Pt4NiCu5 (C2/m, No. 12) by PBEsol (remark: without LO-TO splitting) -> ω_max(Γ) 244 1/cm
CaIn3Bi2 (C2/c, No. 15) by r²SCAN (remark: without LO-TO splitting) -> ω_max(Γ) 169 1/cm
Nb5Mo4Al (P4/mmm) by PBEsol (remark: without LO-TO splitting) -> ω_max(Γ) 318 1/cm
Sr2AlO4 (I4/mmm, No. 139) by MACE-MPA-0 (machine-learned potential) (remark: without LO-TO splitting) -> ω_max(Γ) 542 1/cm
MgMn2Cl6 (C2/m, No. 12) by rVV10 (remark: not the ground state; without LO-TO splitting) -> ω_max(Γ) 307 1/cm
Cd2ZnWO6 (P2_1/c, No. 14) by PBEsol (remark: without LO-TO splitting) -> ω_max(Γ) 783 1/cm
ZrCr6Ge6 (P6/mmm) by PBEsol (remark: without LO-TO splitting) -> ω_max(Γ) 345 1/cm
Sc2HfIn3 (P4/mmm) by PBEsol (remark: without LO-TO splitting) -> ω_max(Γ) 206 1/cm
RbKN4 (C2/m, No. 12) by PBEsol (remark: without LO-TO splitting) -> ω_max(Γ) 1913 1/cm
SrRuIrGa2 (I-4m2, No. 119) by PET-OMat-S (machine-learned potential) (remark: without LO-TO splitting) -> ω_max(Γ) 240 1/cm
ScAsTe (Pnma, No. 62) by PBEsol (remark: without LO-TO splitting) -> ω_max(Γ) 249 1/cm
HfAuIn (I4/mmm, No. 139) by PET-OMat-S (machine-learned potential) (remark: without LO-TO splitting) -> ω_max(Γ) 174 1/cm
SrAg2Zn2 (P4/nmm) by PBEsol (remark: without LO-TO splitting) -> ω_max(Γ) 178 1/cm
GdBiO4 (P2_1/c, No. 14) by PBEsol (remark: without LO-TO splitting) -> ω_max(Γ) 629 1/cm
LaAgCuGe2 (I-4m2, No. 119) by SevenNet-0 (machine-learned potential) (remark: without LO-TO splitting) -> ω_max(Γ) 208 1/cm
Mo5Ag (P2/m, No. 10) by EAM (force field) (remark: without LO-TO splitting) -> ω_max(Γ) 271 1/cm
WMoGe2Si2 (P4/mmm) by PBEsol (remark: without LO-TO splitting) -> ω_max(Γ) 421 1/cm
Mg6InBi5 (P-1, No. 2) by PET-MAD-S 1.6 (machine-learned potential) (remark: without LO-TO splitting) -> ω_max(Γ) 236 1/cm
Y3RuAl3Sn2 (P-62m, No. 189) by PBEsol (remark: without LO-TO splitting) -> ω_max(Γ) 348 1/cm
TiCrIrZn (F-43m, No. 216) by PBEsol (remark: without LO-TO splitting) -> ω_max(Γ) 271 1/cm
Na5BrI4 (I4/mmm) by PET-MAD-S 1.6 (machine-learned potential) (remark: without LO-TO splitting) -> ω_max(Γ) 187 1/cm
Fe2Co2PtNi (P-3m1) by PBEsol (remark: without LO-TO splitting) -> ω_max(Γ) 298 1/cm
HfZr4C4 (I4/m) by PBEsol (remark: without LO-TO splitting) -> ω_max(Γ) 621 1/cm
Zr2Sn (P63/mmc) by PBEsol (remark: without LO-TO splitting) -> ω_max(Γ) 223 1/cm
Fe4IrAl5 (P4/mmm, No. 123) by PBEsol (remark: without LO-TO splitting) -> ω_max(Γ) 399 1/cm
Ba6NiAu (P-31c, No. 163) by PBEsol (remark: without LO-TO splitting) -> ω_max(Γ) 105 1/cm
Ir3Cu2 (R-3m, No. 166) by MACE-MPA-0 (machine-learned potential) (remark: without LO-TO splitting) -> ω_max(Γ) 226 1/cm
Pt5Ni4 (C2/m) by PET-OMat-S (machine-learned potential) (remark: without LO-TO splitting) -> ω_max(Γ) 209 1/cm
TaWMo2 (Immm, No. 71) by PET-OMAD-S (machine-learned potential) (remark: without LO-TO splitting) -> ω_max(Γ) 237 1/cm
NbIrCuAl (F-43m, No. 216) by PBEsol (remark: without LO-TO splitting) -> ω_max(Γ) 284 1/cm
MnCo3 (P-6m2, No. 187) by PET-OMat-S (machine-learned potential) (remark: without LO-TO splitting) -> ω_max(Γ) 262 1/cm
GdPt2Ge2 (P4/nmm) by PET-OMat-S (machine-learned potential) (remark: without LO-TO splitting) -> ω_max(Γ) 246 1/cm